Computed values

vacuum-separated Hf0.5Zr0.5O2 (011) slab containing 8 cation planes and constructed from the non-centrosymmetric orthorhombic structure (space group Pca2_1), polar along c, alternating Hf/Zr cation planes, 37 Å² surface cell with 1 O per face exchanged for 2 Cl each, faces named after the polarization direction as cut by r²SCAN+rVV10 (remark: not checked against measurements; the film left that phase as it relaxed, and what it became depends on the search) -> interlayer spacing between cation layers 7 and 8 (numbered from the positively polarized surface) 1.538 angstrom